First-principles data

LAK on r2SCAN geometries gives an O atom (bonded to 2 In, 1 Ga and 1 Zn; 2.87 Å from the defect) at an O vacancy holding one H (charge -1; as H on metal; the missing O was bonded to 2 In, 1 Ga and 1 Zn; nearest metals Zn at 2.1 Å, Ga at 2.2 Å, In at 2.6 Å, Ga at 3.2 Å and In at 3.2 Å) in InGaZnO4 in a low-density amorphous state at 4.75 g/cm³ (remark: such values missed their lab check; a learned potential made the glass; it may ionize in a larger cell; metals trap two of the electrons, and in HSE06 such forms are almost never as stable as charge +1; includes a lasting rearrangement of the glass) an oxygen-17 quadrupolar coupling C_Q of 2.63 MHz.